formula & system & functional & remark & result \\
\hline
free-standing (001) slab of monoclinic (P21/c) ZrO$_2$ with 6 cation layers & 2×1 cell, bare, doped with 2 Dy for Zr and 1 O vacancy per 54 Å² cell, dopants in the outermost cation layer & r2SCAN+rVV10 & not checked against measurements & E$_{sol}$ per Dy (bixbyite Dy$_2$O$_3$ → monoclinic ZrO$_2$) -0.078 eV per Dy; doping-induced change in the vacuum level difference (dopant-side surface minus opposite surface) -1.12 eV \\
free-standing (-111) slab of monoclinic (P21/c) Hf$_{0.5}$Zr$_{0.5}$O$_2$ with 6 cation layers & Hf and Zr in alternate planes, bare, doped with 2 Dy for Hf and 1 O vacancy per 44 Å² cell, dopants in the second cation layer & LDA on r2SCAN+rVV10 geometries & not checked against measurements; includes a move of the O vacancy to the surface & E$_{sol}$ per Dy (bixbyite Dy$_2$O$_3$ → monoclinic HfO$_2$) 0.031 eV per Dy; doping-induced change in the vacuum level difference (dopant-side surface minus opposite surface) -0.37 eV \\